Simulation summary

When adsorbed CHCHCHC splitting into adsorbed CHCHC and CH on θ-CuAl2(101) (Al/Cu-terminated) is calculated with harmonic transition-state theory on optB88-vdW//rev-vdW-DF2 (remark: the same calculation in rev-vdW-DF2 missed its lab check on barriers), the log10 of the forward rate constant in s⁻¹ (200 °C) is -2.0, the log10 of the forward rate constant in s⁻¹ (300 °C) is 0.6, the log10 of the forward rate constant in s⁻¹ (400 °C) is 2.4 and the log10 of the backward rate constant in s⁻¹ (300 °C, per site at unit coverages) is 2.9.
When the reaction SiH3N(CH3)2* → N(CH3)2* + SiH3* on Ni-terminated δ-Ni2Si(100) (axes b < a < c) precovered with 2.9 CH2CHCH2 per nm² (lateral cell area: 1.05 nm²) is calculated with harmonic transition-state theory on rev-vdW-DF2 (remark: this method missed its lab check on clean surfaces' barriers; the layer rearranges into a higher form than its reference, and a lower one may exist; it may split as it lands; the barrier may be too high, as the path starts above the reactants' lowest state; may be too fast, as any rise to the separated fragments isn't counted), the log10 of the forward rate constant in s⁻¹ (200 °C) is 1.3, the log10 of the forward rate constant in s⁻¹ (300 °C) is 3.2 and the log10 of the forward rate constant in s⁻¹ (400 °C) is 4.4.